DFT results

## monoclinic Fe6CoPtNi4 [Cm, monoclinic], neutral Ni-on-Fe antisite defect (site 2 of 6), 36 atoms per supercell, pure elements as reference
r2SCAN results
defect formation energy: -0.2 eV

## CoTe2 [C2/m], (110) surface, 10.0 Å film
r2SCAN+rVV10 results
work function φ: 4.9 eV

## tetragonal SrMoF6 [I4/m, tetragonal]
SevenNet-0 (machine-learned potential) results
cell volume per atom: 21 Å^3/atom

## trigonal ordered Mg0.125Cd0.125Zn0.75O [P3m1, trigonal], neutral vacancy on the Zn sublattice (site 2 of 2), 32 atoms per supercell, pure elements as reference
r2SCAN+D3(BJ) results
defect formation energy: 6.3 eV

## tetragonal ordered Mg0.5Cd0.5S0.5Te0.125Se0.375 [I4/mmm, tetragonal]
PBEsol results
Debye temperature from elastic constants: 321.6 K

## orthorhombic Mn2B (010) [Fddd, orthorhombic], 7.1 Å thick film
HSE06 results
remark: doubtful: the cells may be in different spin or electronic states, so their differences needn't come from the stated change
average DOS within approximately ±0.2 eV of the Fermi level: 0.432 states/eV per atom

## monoclinic ordered Cd0.8Hg0.2Se0.2Te0.8 (010) [Cm, monoclinic], 6.8 Å thick film
HSE06 results
calculated min. direct gap: 1.998 eV

## hexagonal YFe6Si6 [P6/mmm, hexagonal]
PET-OMat-S (machine-learned potential) results
cell volume per atom: 13 Å^3/atom